First-principles data

When CdCuVO₄ (Cm) is calculated with r2SCAN, the DOS near E_F (about ±0.2 eV) is 0.400 states/eV per atom, the degree of spin polarisation around E_F is 51.12 % and the maximum atom-resolved spin moment is 0.548 μB. When ScIr₂Ga (Fm3̄m) (biaxial ε_∥ = -1%, (110) plane) is calculated with HSE06, the DOS near E_F (about ±0.2 eV) is 0.064 states/eV per atom, the strain energy is 4.012 meV atom⁻¹ and the mean in-plane stress (negative in compression) is -4.410 GPa. We ran HSE06 on CaLaNi2Si4 (Amm2) and found that its DOS near E_F (about ±0.2 eV) is 0.312 states/eV per atom, its VRH shear modulus G is 64.02 GPa, its Young's modulus E in the Hill approximation is 160.2 GPa, its Hill-averaged Poisson ratio is 0.251, its polycrystalline longitudinal sound velocity is 6.262 km/s and its S-wave velocity of the polycrystalline material is 3.611 km/s. When Rh₂PtInB (P4/mmm) (cell parameters taken from Rh₂NiInB) is calculated with OFR2 (remark: doubtful: the average over energy may be far from the value at the Fermi level itself, and can even change the other way), the DOS near E_F (about ±0.2 eV) is 0.202 states/eV per atom. We ran r2SCAN+SOC on TiPt₂Se₄Te₂ (P3̄m1) and found that its DOS near E_F (about ±0.2 eV) is 0.313 states/eV per atom, its maximum atom-resolved spin moment is 0.250 μB and its maximum absolute m_orb over all atomic sites is 0.001 μB. We ran PBEsol on ZrNb₃C₂N₂ (P3m1) and found that its DOS near E_F (about ±0.2 eV) is 0.617 states/eV per atom, its VRH shear modulus G is 126.0 GPa, its Young's modulus E in the Hill approximation is 328.9 GPa, its elastic constant C11 is 496.0 GPa, its elastic constant C12 is 182.8 GPa and its elastic constant C13 is 113.2 GPa. We ran r2SCAN+D3(BJ) on TiMoS₂Te₂ (P3m1) (shear strain of +1.5% between the [112̄0] and [0001] directions) and found that its DOS near E_F (about ±0.2 eV) is 0.255 states/eV per atom, its strain energy is 0.166 meV atom⁻¹ and its shearing stress is 0.154 GPa. When ZrTaRu₂ (P4/mmm) is calculated with HSEsol, the DOS near E_F (about ±0.2 eV) is 0.458 states/eV per atom. When Mg2Ag6B (Fm-3m) (on the lattice of Mg2Pt6B) is calculated with r2SCAN, the DOS near E_F (about ±0.2 eV) is 0.227 states/eV per atom. We ran WC on NaCl-type indium monotelluride (-2% uniaxial deformation along [111]) and found that its DOS near E_F (about ±0.2 eV) is 0.483 states/eV per atom and its mean carrier speed at the Fermi energy is 9.668 10⁵ m/s. We ran WC on Au₃Ag₂In (P6̄m2) and found that its DOS near E_F (about ±0.2 eV) is 0.281 states/eV per atom. When MoAl (P4/nmm) is calculated with r2SCAN, the DOS near E_F (about ±0.2 eV) is 0.450 states/eV per atom, the mean carrier speed at the Fermi energy is 4.903 10⁵ m/s, the VRH shear modulus G is 109.0 GPa, the Young's modulus E in the Hill approximation is 271.7 GPa, the elastic constant C11 is 307.7 GPa and the elastic constant C12 is 99.31 GPa. We ran rVV10 on 2H-NbS2 (P63/mmc) (+2% uniaxial strain along [11-20]) and found that its DOS near E_F (about ±0.2 eV) is 0.979 states/eV per atom, its strain energy is 3.467 meV atom⁻¹ and its tension-positive uniaxial stress is 2.714 GPa. We ran WC on Ta₂RuRh (Fm3̄m) and found that its DOS near E_F (about ±0.2 eV) is 1.471 states/eV per atom and its mean carrier speed at the Fermi energy is 3.268 10⁵ m/s. When Ba₂CrO₄ (I4/mmm) (cell parameters taken from Ba₂MoO₄) is calculated with PBEsol, the DOS near E_F (about ±0.2 eV) is 0.531 states/eV per atom, the degree of spin polarisation around E_F is 99.91 % and the maximum atom-resolved spin moment is 1.692 μB. When BaCa3Pd (Pm-3m) is calculated with r2SCAN (remark: doubtful), the DOS near E_F (about ±0.2 eV) is 0.831 states/eV per atom. When TiNiB (Cmcm) is calculated with r2SCAN+rVV10, the DOS near E_F (about ±0.2 eV) is 0.558 states/eV per atom. When MoSi2-type Au₂Al (I4/mmm) (+0.8% uniaxial deformation along [110]) is calculated with OFR2, the DOS near E_F (about ±0.2 eV) is 0.241 states/eV per atom, the mean carrier speed at the Fermi energy is 11.57 10⁵ m/s, the strain energy is 0.337 meV atom⁻¹ and the tension-positive uniaxial stress is 0.817 GPa. We ran HSE06 on Mn₂CoZn (P4mm) and found that its DOS near E_F (about ±0.2 eV) is 0.396 states/eV per atom, its degree of spin polarisation around E_F is -37.02 % and its maximum atom-resolved spin moment is 4.481 μB. When InBiO₂ (P6₃/mmc) (under biaxial strain of -3.6% in the (112̄0) plane, other dimensions fixed) is calculated with LDA (VWN), the DOS near E_F (about ±0.2 eV) is 0.142 states/eV per atom. When TaNbMoNi (F4̄3m) (cell parameters taken from TaNbMoRh) is calculated with WC, the DOS near E_F (about ±0.2 eV) is 1.165 states/eV per atom, the mean carrier speed at the Fermi energy is 3.066 10⁵ m/s and the maximum atom-resolved spin moment is 0.000 μB. When Ti2NbC (C2/m) is calculated with MS-B86bl, the DOS near E_F (about ±0.2 eV) is 0.847 states/eV per atom and the mean carrier speed at the Fermi energy is 3.025 10⁵ m/s. We ran PBEsol on AgIn4Sb (C2/m) and found that its DOS near E_F (about ±0.2 eV) is 0.450 states/eV per atom, its polarization-averaged intraband plasma energy is 7.499 eV and its direction-averaged ρλ is 9.688 10⁻¹⁶ Ω m². We ran PBEsol on MnCu₂SnTe₃Se (Cm) and found that its DOS near E_F (about ±0.2 eV) is 0.278 states/eV per atom, its degree of spin polarisation around E_F is 3.66 % and its maximum atom-resolved spin moment is 3.924 μB.